First-principles data

Q: What does RPBE ΔSCF on r²SCAN+rVV10 geometries give for a surface W atom (bonded to 10 W, and to O of the adsorbate; level with the adsorbate-free surface's top heavy atom; one of 2 alike) beside reacted SOCl2 (split into S (on W), O (on W) and 2 × Cl (on W)) on bare W(110) slab (0.88 nm⁻² coverage) (remark: its lab check passed, but had no case like this; other products may be lower)?
A: The core-level W 4f7/2 binding energy (from the Fermi level, calibrated to one measured line) is 31.33 eV and the core-level W 4f7/2 binding-energy shift (relative to the substrate's own line) is -0.06 eV.

Q: What does harmonic transition-state theory on optB88-vdW//rev-vdW-DF2 give for H atom transfer from adsorbed CHCHCCHCH to the Al-terminated NiAl(100) surface, leaving CHCHCCHC* (remark: the same calculation in rev-vdW-DF2 missed its lab check on barriers)?
A: The log10 of the forward rate constant in s⁻¹ (200 °C) is -8.1, the log10 of the forward rate constant in s⁻¹ (300 °C) is -4.4, the log10 of the forward rate constant in s⁻¹ (400 °C) is -1.8 and the log10 of the backward rate constant in s⁻¹ (300 °C, per site at unit coverages) is 2.1.